DFT results

GGA-PBE predicts that rhombohedral Li2TaVO6 (space group R3) (+1% uniaxial strain parallel to [0001]) has a direction-averaged hole mass mh (harmonic mean) of 2.204 m_e, an elastic strain energy of 0.581 meV/atom and a σ_uniaxial (tensile > 0) of 1.868 GPa.